1. TiN(111) with a complete O monolayer at the would-be N positions and 1/3 ML of H bound to O, surface Ti atom (bonded to 2 O and 3 N, and to O of the adsorbate; 1.1 Å below the adsorbate-free surface's top heavy atom; one of 3 alike) beside reacted OH (split into O (on Ti) and H2O (with OH from the slab, with no bond to the surface)), coverage 1.08 per nm²: PBEsol ΔSCF on r2SCAN+rVV10 geometries (remark: its lab check passed, but had no case like this; an idealized termination; its calibration, in a metal, may not carry over; other products may be lower) Ti 2p3/2 BE (vs. EF, one-point calibration to experiment) 455.30 eV
2. bare C54-TiSi2(001), surface Ti atom (bonded to 5 Si, and to Cl of the adsorbate; 0.1 Å above the adsorbate-free surface's top heavy atom) beside reacted HCl (split into Cl (on Ti) and H (on Si and Ti)), coverage 0.64 per nm²: RPBE ΔSCF on r2SCAN+rVV10 geometries (remark: its lab check passed, but had no case like this; the thin slab distorts; the surface is metastable, as it has a lower form; includes a rearrangement of the slab; its calibration, in a metal, may not carry over; other products may be lower) Ti 2p3/2 BE (vs. EF, one-point calibration to experiment) 454.18 eV
3. monoclinic ZrO2(010) between TiN(001) electrodes with 5.5 more O per nm², Ti atom (bonded to 3 O at 1.88 to 2.54 Å and 4 N at 1.97 to 2.38 Å; 2.4 Å from the defect's centre; in the electrode's outer plane) at an N vacancy (in the electrode's outer plane) in a stack: r2SCAN ΔSCF (remark: atoms' shifts narrowly missed their lab check; one small model of the interface; includes a wider rearrangement of the stack; atoms move off their sites) Ti 2p3/2 BE (vs. EF, calibrated to one measured line) 456.13 eV, ΔBE of Ti 2p (reference: mean line inside the electrode, defect absent) 1.09 eV
4. TiO2(101) (anatase, clean surface), surface Ti atom (bonded to 5 O; 0.9 Å below the surface's top heavy atom; one of 6 alike): r2SCAN ΔSCF on r2SCAN+rVV10 geometries (remark: its calibration, in a metal, may not carry over; less sure for a transition metal in a compound) Ti 2p3/2 core-electron binding energy (CEBE) relative to vacuum after calibration to a single measured line 463.26 eV
5. sandwich of non-crystalline HfO2 between TiN(001) slabs (oxygen content raised by 5.2 atoms per nm²), Ti atom (bonded to 2 O at 1.95 to 2.00 Å and 4 N at 1.98 to 2.42 Å; 0.6 Å outside the electrode's outer plane) in a stack: LAK ΔSCF on r2SCAN geometries (remark: atoms' shifts narrowly missed their lab check; one small model of the interface; the stack has a lower, rebuilt form) Ti 2p3/2 BE (vs. EF, calibrated to one measured line) 456.18 eV, Ti 2p chemical shift from the mean binding energy in the electrode interior 1.25 eV